First-principles data

Task: estimate the DFT (r2SCAN) result for the 9 non-hydroxyl O atoms (those within 4 Å of the defect) at interstitial H (charge -1; as a hydroxyl; nearest metals Zn at 2.5 Å, Ga at 2.6 Å, In at 2.7 Å, Zn at 2.8 Å and Ga at 3.0 Å) in low-density a-InGaZnO4 (ρ = 5.53 g/cm³) (remark: not checked against measurements; a learned potential made the glass; the structure isn't a minimum in HSE06; metals trap two of the electrons, and in HSE06 such forms are almost never as stable as charge +1; includes a lasting rearrangement of the glass; without the cell's charged background, about 0.2 eV higher per unit of positive charge).
Answer: average initial-state O 1s BE shift vs. the same atoms in the defect-free cell 0.09 eV

Q: What does harmonic transition-state theory on r2SCAN+rVV10//rev-vdW-DF2 give for the reaction H2* + O* → OH* + H* on Mo(110) precovered with 8.0 O per nm² (1.12 nm² cell) (remark: the same calculation in rev-vdW-DF2 missed its lab check on clean surfaces' barriers; the layer rearranges into a higher form than its reference, and a lower one may exist)?
A: The log10 of the site-normalized forward rate constant in s⁻¹ at unit coverages, 200 °C is 2.6, the log10 of the site-normalized forward rate constant in s⁻¹ at unit coverages, 300 °C is 4.0, the log10 of the site-normalized forward rate constant in s⁻¹ at unit coverages, 400 °C is 4.9 and the log10(k_rev/s⁻¹) at 300 °C, per site at unit coverages is 4.2.

Task: estimate the r2SCAN+rVV10 on rev-vdW-DF2 geometries result for an ordered monolayer of the thiol C10H5F17S (R-SH → RS* + H*, R = 1H,1H,2H,2H-perfluorodecyl, H* on a surface anion) on bare monoclinic HfO2(-111) (remark: not checked against measurements; a small difference, which magnifies errors; at one density or more, protons moved, so the layer isn't quite the equation's product).
Answer: energy change per molecule added on taking the packing density from 2.29 to 3.44 per nm² (negative if energy is released) -1.7 eV

Q: What does PBEsol ΔSCF on r2SCAN+rVV10 geometries give for a C atom (in C9H17N2Zr; bonded to 3 H and N; one of 4 alike) of the adsorbed product of the step O-H* + ZrCp(NMe2)3 → O-Zr(C5H5)(NMe2)2* + HNMe2 on α-cristobalite SiO2(101) surface with 4.9 single silanol groups per nm² (coverage 0.61 per nm²) (remark: not checked against measurements; the product may have lower forms)?
A: The C 1s CLS w.r.t. C coordinated to 3 H and 1 N in the free CpZr(NMe2)3 molecule is 0.28 eV.

Task: estimate the RPBE//r2SCAN+rVV10 result for the reaction C5H5* + H* → CpH (ligand's removal by adsorbed hydrogen; following CpH → C5H5* + H*) on clean (0001) surface of Ru (1.01 nm² cell) (remark: not checked against measurements).
Answer: reaction energy ΔEr to the isolated products 1.27 eV, ΔE(ads. products), pre-desorption reaction energy 0.47 eV and energy of desorption of the gaseous product 0.80 eV

Task: estimate the rev-vdW-DF2 result for loss of one Br atom from adsorbed Al(CH3)Br to the surface, forming Al(CH3)* and Br*, on Al-terminated Al3Ta(110) (remark: the saddle has no imaginary mode on a rigid slab).
Answer: transition-state Al–Br bond length for the bond being broken 3.71 Å, total net Bader charge of the adsorbed species in the TS geometry -0.73 e and ZPVE correction to the forward barrier height -0.01 eV

Task: estimate the r2SCAN+rVV10 result for one Ar atom in amorphous TiO2 (at one cell's bottleneck, centred 1.37 Å from the nearest atom of the undisturbed glass, closest contact Ar to O 2.49 Å, at the transition state) (remark: a learned potential made the glass; bonds of the glass change; what the saddle joins is unconfirmed; the barrier is only a lower bound for its path; a lower path may be missing; the top is approximate, as no saddle converged).
Answer: Bader charge on Ar 0.00 e, largest single-atom displacement of the glass network 1.88 Å, glass strain energy 3.41 eV and strain energy remaining after removal of the gas 1.05 eV

Task: estimate the DFT (r2SCAN) result for an In atom (bonded to 5 O at 2.12 to 2.20 Å) in indium zinc oxide (amorphous, 2 In per 1 Zn) (defect-free, quenched sample 1) (remark: such values missed their lab check, which had only other elements; a learned potential made the glass).
Answer: ¹¹⁵In quadrupole coupling C_Q (eQV_zz/h) 232 MHz and EFG tensor asymmetry 0.83

Q: What does r2SCAN ΔSCF give for Al on Zr's site next to interstitial F in monoclinic ZrO2 [P21/c] (charge -2, on the O site with 3 Zr at 2.05 to 2.16 Å, atom: Al with 5 O at 1.83 to 2.14 Å, part of the defect) (remark: such values missed their lab check, which had only other elements)?
A: The Al 2p BE shift referenced to the aluminum-on-zirconium defect with charge -1 is -0.19 eV, the initial-state Al 2p binding-energy shift with respect to the Al_Zr defect with charge -1 is -0.24 eV and the core-hole screening contribution to the Al 2p binding-energy shift with respect to substitutional Al_Zr with charge -1 is 0.05 eV.

Q: What does HSE06 + Boltzmann transport with a constant mean free path give for orthorhombic Pd3B [Pnma, #62] (r2SCAN structure, axes c < a < b) (remark: not checked against measurements)?
A: The orbital magnetoresistance with the field perpendicular to the current (three-axis average, field × mean free path = 100 T nm) is 2.5 %, the orbital magnetoresistance with the field perpendicular to the current (three-axis average, field × mean free path = 1000 T nm) is 44 %, the orbital magnetoresistance with field parallel to current (average of three axes, B times mean free path = 100 T nm) is 1.3 % and the orbital magnetoresistance with field parallel to current (average of three axes, B times mean free path = 1000 T nm) is 25 %.

Task: estimate the PBE0-D3(BJ) on r2SCAN+rVV10 geometries result for one H2 molecule in glassy Si3N4 (at one cell's lowest site, centred 2.39 Å from the nearest atom of the undisturbed glass, closest contact H to N 2.24 Å) (remark: not checked against measurements; a learned potential made the glass; for the intact gas, which may also react with the glass).
Answer: solution energy (relative to the free gas, negative if bound) 0.21 eV

Q: What does r2SCAN+rVV10 give for a loss peak (mostly the Si-H stretch of SiH bonded to three Si) in the infrared difference spectrum (after less before, reacting groups only, field normal to the surface, 20 cm-1 line width) of the step O-H* + MoO2Cl2 → O-MoO2Cl* + HCl on Si(100)-(2×1) with 0.5 ML OH and 0.5 ML H (one of each on every dimer, OH all on one side of the row) (1.2 nm² cell) (remark: the product may have lower forms)?
A: The harmonic vibrational frequency is 2149 cm-1.

Q: What does DFT (PBEsol) give for wurtzite-structure ZnO with 25% of its cation sites occupied by Be ((0001) film at +1% biaxial strain, one quasi-random Zn36Be12O48 cell) (remark: not checked against measurements)?
A: The squared thickness-mode coupling factor k_t² is 6.7 %.

Task: estimate the r2SCAN ΔSCF on r2SCAN+rVV10 geometries result for a C atom (bonded to H and 2 N; C-N 1.32 to 1.34 Å) of intact adsorbed 1,2,4-triazole on bare Cu(111) (coverage 1.14 per nm²) (remark: not checked against measurements).
Answer: initial-state part of the C 1s shift (relative to C bonded to H and 2 N in gaseous triazole, 1.32 and 1.34 Å from its heavy neighbours, after adding the adsorbate-free surface's work function) 1.35 eV

Task: estimate the r2SCAN (VASP) result for Se on Al's site at the intrinsic stacking fault on (111) in Al [Fm-3m] (remark: not checked against measurements; a lower structure may be missing).
Answer: ΔE_seg (site adjacent to the fault plane, nearest position, negative = segregation favored) -0.148 eV